Computed values

HSE06 hybrid DFT gives F on As's site in zinc-blende GaAs (F-43m) (charge +1, spin 1/2, about Cs symmetry, nucleus: As with 4 Ga at 2.45 to 2.48 Å, 2.48 Å from the atom with the most spin) (remark: this charge is never the stable one) a ⁷⁵As NQCC of 17.6 MHz, an EFG asymmetry parameter η of 0.60, an atomic spin population (Voronoi partitioning) of 0.040 electrons, a site-projected net spin of s character (PAW sphere) of 0.003 electrons, an atomic p spin population ρp (PAW sphere) of 0.014 electrons and a Nd↑ − Nd↓ in the atom's PAW sphere of 0.002 electrons.
PBE0-D3(BJ) gives the gas-phase reaction Hf(NEt2)(OMe)3 → HfH(OMe)3 + EtN=CHMe (remark: not checked against measurements; the saddle lies below the separated products) an enthalpy of activation at 298 K (one step) of 161.4 kJ/mol and an activation entropy ΔS‡ at T = 298 K and p = 1 bar for a single step of -24 J/(mol K).
binary-encounter-Bethe (BEB) theory on Hartree-Fock orbitals with an ωB97M-V threshold predicts that gaseous SnMe2(tBu) (name: (tert-butyl)dimethyltin) (remark: not checked against measurements) has a σ_ion (total, electron impact, 50 eV) of 20.2 Å², a σ_ion (total, electron impact, 70 eV) of 21.0 Å², a σ_ion (total, electron impact, 100 eV) of 20.1 Å², a σ_ion (total, electron impact, 200 eV) of 15.5 Å², a σ_ion (total, electron impact, 500 eV) of 8.90 Å² and a σ_ion (total, electron impact, 1000 eV) of 5.35 Å².
HSE06 on r²SCAN geometries predicts that an O atom (bonded to 1 In, 1 Ga and 2 Zn at 1.95 to 2.48 Å) in amorphous In-Ga-Zn oxide (In:Ga:Zn = 1:1:2) (defect-free, quenched sample 6) (remark: such values missed their lab check; a learned potential made the glass) has a ¹⁷O quadrupolar coupling constant C_Q of -4.19 MHz.